1. gaseous IrCp(CO)(NCMe), name: (acetonitrile)(carbonyl)(cyclopentadienyl)iridium: ωB97M-V//ωB97X-D3(BJ) Ir 5d share of the extra electron's orbital in the fragmented anion 52 %, C 2p share of the extra electron's orbital in the fragmented anion 37 %, O 2p share of the extra electron's orbital in the fragmented anion 7 %, root-mean-square radius of the extra electron's orbital in the fragmented anion 1.9 Å
2. gaseous IrCp(CO)(NH3), name: ammine(carbonyl)(cyclopentadienyl)iridium: ωB97M-V//ωB97X-D3(BJ) Ir 5d share of the extra electron's orbital in the fragmented anion 52 %, C 2p share of the extra electron's orbital in the fragmented anion 37 %, O 2p share of the extra electron's orbital in the fragmented anion 7 %, root-mean-square radius of the extra electron's orbital in the fragmented anion 1.9 Å